Q: What does r²SCAN+rVV10 give for triclinic C11H9CuN2O6P [P-1, No. 2]?
A: The single-crystal elastic constant C44 is 14.4 GPa, the single-crystal elastic constant C55 is 9.6 GPa, the single-crystal elastic constant C66 is 9.8 GPa, the single-crystal elastic constant C14 is -2.8 GPa, the single-crystal elastic constant C15 is -0.5 GPa and the single-crystal elastic constant C16 is -2.3 GPa.

Task: estimate the DFT-r2SCAN result for YRh3Ge2 [P6/mmm].
Answer: single-crystal elastic constant C11 285 GPa, single-crystal elastic constant C12 83.9 GPa, single-crystal elastic constant C13 122 GPa, single-crystal elastic constant C33 363 GPa and single-crystal elastic constant C44 87.0 GPa

Q: What does DFT-r2SCAN give for monoclinic Cs2KCo(CN)6 [P2_1/c, No. 14]?
A: The single-crystal elastic constant C46 is -0.8 GPa.

Q: What does r²SCAN+U give for triclinic magnesium tungsten oxide MgW4O12 [P1, No. 1]?
A: The single-crystal elastic constant C11 is 185 GPa, the single-crystal elastic constant C12 is 63.0 GPa, the single-crystal elastic constant C13 is 14.3 GPa, the single-crystal elastic constant C22 is 208 GPa, the single-crystal elastic constant C23 is 57.2 GPa and the single-crystal elastic constant C33 is 333 GPa.

Q: What does DFT-r2SCAN give for rhombohedral sodium titanium phosphate [R-3c, No. 167]?
A: The single-crystal elastic constant C11 is 235 GPa, the single-crystal elastic constant C12 is 99.4 GPa, the single-crystal elastic constant C13 is 73.2 GPa, the single-crystal elastic constant C33 is 145 GPa, the single-crystal elastic constant C44 is 60.9 GPa and the single-crystal elastic constant C14 is -8.7 GPa.

Q: What does r²SCAN+rVV10 give for monoclinic C6H15NO4 [C2, No. 5] (remark: elastically unstable)?
A: The single-crystal elastic constant C44 is 0.2 GPa, the single-crystal elastic constant C55 is 7.9 GPa, the single-crystal elastic constant C66 is 8.1 GPa, the single-crystal elastic constant C15 is -0.8 GPa, the single-crystal elastic constant C25 is -3.9 GPa and the single-crystal elastic constant C35 is 5.7 GPa.

Q: What does r²SCAN+rVV10 give for Sr4Ni [Cmce]?
A: The single-crystal elastic constant C44 is 6.2 GPa, the single-crystal elastic constant C55 is 9.4 GPa and the single-crystal elastic constant C66 is 7.0 GPa.

Q: What does DFT-r2SCAN give for monoclinic barium metavanadate [C2/m, No. 12] (remark: elastically unstable)?
A: The single-crystal elastic constant C46 is 25.7 GPa.

Q: What does DFT-r2SCAN give for Sr3Pd7Au2 [R-3m]?
A: The single-crystal elastic constant C11 is 151 GPa, the single-crystal elastic constant C12 is 78.5 GPa, the single-crystal elastic constant C13 is 68.8 GPa, the single-crystal elastic constant C33 is 178 GPa, the single-crystal elastic constant C44 is 33.8 GPa and the single-crystal elastic constant C14 is 8.1 GPa.

Task: estimate the DFT-r2SCAN result for monoclinic scandium tantalum carbide Sc3Ta2C4 [C2/m, No. 12].
Answer: single-crystal elastic constant C46 19.8 GPa

Task: estimate the r²SCAN+rVV10 result for C7H8BNO2 [P212121].
Answer: single-crystal elastic constant C44 9.7 GPa, single-crystal elastic constant C55 16.3 GPa and single-crystal elastic constant C66 10.5 GPa

Q: What does r²SCAN+rVV10 give for C10H8N4O2 [P-1]?
A: The single-crystal elastic constant C45 is -0.2 GPa, the single-crystal elastic constant C46 is 1.5 GPa and the single-crystal elastic constant C56 is 0.3 GPa.

Task: estimate the DFT-r2SCAN result for Fe5Ge2 [C2/m].
Answer: single-crystal elastic constant C44 97.1 GPa, single-crystal elastic constant C55 65.0 GPa, single-crystal elastic constant C66 101 GPa, single-crystal elastic constant C15 -4.7 GPa, single-crystal elastic constant C25 -0.7 GPa and single-crystal elastic constant C35 -29.4 GPa

Q: What does DFT-r2SCAN give for defect chalcopyrite cadmium thioaluminate?
A: The single-crystal elastic constant C16 is 2.2 GPa.

Q: What does DFT-r2SCAN give for triclinic CuGa2SeS3 [P1, No. 1]?
A: The single-crystal elastic constant C11 is 49.9 GPa, the single-crystal elastic constant C12 is 25.1 GPa, the single-crystal elastic constant C13 is 43.7 GPa, the single-crystal elastic constant C22 is 51.9 GPa, the single-crystal elastic constant C23 is 42.0 GPa and the single-crystal elastic constant C33 is 66.4 GPa.

Q: What does DFT-r2SCAN give for monoclinic Ta-Nb-W compound Ta8NbW2 [C2/m, No. 12]?
A: The single-crystal elastic constant C44 is 69.2 GPa, the single-crystal elastic constant C55 is 71.1 GPa, the single-crystal elastic constant C66 is 67.6 GPa, the single-crystal elastic constant C15 is -3.4 GPa, the single-crystal elastic constant C25 is -7.3 GPa and the single-crystal elastic constant C35 is 0.7 GPa.

Q: What does r²SCAN+U give for monoclinic AgNiP4O12 [C2/c, No. 15]?
A: The single-crystal elastic constant C46 is -9.7 GPa.

Q: What does DFT-r2SCAN give for Heusler Au2ZrIn [Fm-3m]?
A: The single-crystal elastic constant C11 is 148 GPa, the single-crystal elastic constant C12 is 134 GPa and the single-crystal elastic constant C44 is 57.6 GPa.

Task: estimate the DFT-r2SCAN result for monoclinic potassium lithium gallium oxide K2Li3GaO4 [P2_1/c, No. 14].
Answer: single-crystal elastic constant C44 37.0 GPa, single-crystal elastic constant C55 38.4 GPa, single-crystal elastic constant C66 38.9 GPa, single-crystal elastic constant C15 0.0 GPa, single-crystal elastic constant C25 5.2 GPa and single-crystal elastic constant C35 -11.6 GPa

Task: estimate the DFT-r2SCAN result for tetragonal holmium nickel germanide HoNi2Ge2 [I4/mmm, No. 139].
Answer: single-crystal elastic constant C11 218 GPa, single-crystal elastic constant C12 70.9 GPa, single-crystal elastic constant C13 103 GPa, single-crystal elastic constant C33 205 GPa, single-crystal elastic constant C44 57.1 GPa and single-crystal elastic constant C66 40.8 GPa

Task: estimate the DFT-r2SCAN result for tetragonal Zr-Ru-Zn compound Zr4RuZn3 [P4/mmm, No. 123].
Answer: single-crystal elastic constant C11 194 GPa, single-crystal elastic constant C12 104 GPa, single-crystal elastic constant C13 103 GPa, single-crystal elastic constant C33 167 GPa, single-crystal elastic constant C44 63.9 GPa and single-crystal elastic constant C66 79.2 GPa

Task: estimate the DFT-r2SCAN result for trigonal Ag-Al compound AgAl2 [P-3m1, No. 164].
Answer: single-crystal elastic constant C11 144 GPa, single-crystal elastic constant C12 55.7 GPa, single-crystal elastic constant C13 84.9 GPa, single-crystal elastic constant C33 167 GPa, single-crystal elastic constant C44 63.7 GPa and single-crystal elastic constant C14 -2.3 GPa

Q: What does DFT-r2SCAN give for monoclinic copper chromium zirconium sulfide CuCrZrS4 [P2/m, No. 10]?
A: The single-crystal elastic constant C11 is 113 GPa, the single-crystal elastic constant C12 is 42.3 GPa, the single-crystal elastic constant C13 is 45.5 GPa, the single-crystal elastic constant C22 is 156 GPa, the single-crystal elastic constant C23 is 45.2 GPa and the single-crystal elastic constant C33 is 149 GPa.

Task: estimate the DFT-r2SCAN result for hexagonal yttrium zinc nitride YZn3N3 [P6_3/mmc, No. 194].
Answer: single-crystal elastic constant C11 297 GPa, single-crystal elastic constant C12 113 GPa, single-crystal elastic constant C13 75.3 GPa, single-crystal elastic constant C33 289 GPa and single-crystal elastic constant C44 76.0 GPa

Task: estimate the DFT-r2SCAN result for orthorhombic strontium platinum silicide Sr3Pt4Si4 [Immm, No. 71].
Answer: single-crystal elastic constant C44 43.5 GPa, single-crystal elastic constant C55 51.9 GPa and single-crystal elastic constant C66 28.4 GPa

Task: estimate the r²SCAN+rVV10 result for monoclinic C14H12F2MgO6 [P2_1/c, No. 14].
Answer: single-crystal elastic constant C11 34.8 GPa, single-crystal elastic constant C12 9.5 GPa, single-crystal elastic constant C13 19.2 GPa, single-crystal elastic constant C22 26.5 GPa, single-crystal elastic constant C23 17.1 GPa and single-crystal elastic constant C33 27.4 GPa

Q: What does DFT-r2SCAN give for monoclinic Y6C3Te [P2_1/m, No. 11]?
A: The single-crystal elastic constant C46 is 0.5 GPa.

Q: What does DFT-r2SCAN give for tetragonal yttrium manganese iridium silicide Y2MnIr3Si4 [P-4m2, No. 115]?
A: The single-crystal elastic constant C11 is 213 GPa, the single-crystal elastic constant C12 is 126 GPa, the single-crystal elastic constant C13 is 135 GPa, the single-crystal elastic constant C33 is 245 GPa, the single-crystal elastic constant C44 is 70.5 GPa and the single-crystal elastic constant C66 is 46.8 GPa.

Task: estimate the DFT-r2SCAN result for tetragonal titanium platinum antimonide TiPt6Sb [P4/mmm, No. 123].
Answer: single-crystal elastic constant C11 299 GPa, single-crystal elastic constant C12 196 GPa, single-crystal elastic constant C13 184 GPa, single-crystal elastic constant C33 278 GPa, single-crystal elastic constant C44 35.2 GPa and single-crystal elastic constant C66 87.6 GPa

Q: What does DFT-r2SCAN give for orthorhombic SrZn(CN2)2 [Cmcm, No. 63]?
A: The single-crystal elastic constant C11 is 127 GPa, the single-crystal elastic constant C12 is 78.5 GPa, the single-crystal elastic constant C13 is 32.2 GPa, the single-crystal elastic constant C22 is 235 GPa, the single-crystal elastic constant C23 is 51.5 GPa and the single-crystal elastic constant C33 is 74.9 GPa.

Task: estimate the DFT-r2SCAN result for tetragonal Sc-Zr-Al compound ScZrAl [P4/nmm, No. 129].
Answer: single-crystal elastic constant C11 144 GPa, single-crystal elastic constant C12 33.6 GPa, single-crystal elastic constant C13 73.0 GPa, single-crystal elastic constant C33 123 GPa, single-crystal elastic constant C44 71.9 GPa and single-crystal elastic constant C66 43.8 GPa

Task: estimate the DFT-r2SCAN result for triclinic BaSr2Ge3O9 [P-1, No. 2].
Answer: single-crystal elastic constant C11 123 GPa, single-crystal elastic constant C12 40.3 GPa, single-crystal elastic constant C13 37.5 GPa, single-crystal elastic constant C22 128 GPa, single-crystal elastic constant C23 37.4 GPa and single-crystal elastic constant C33 145 GPa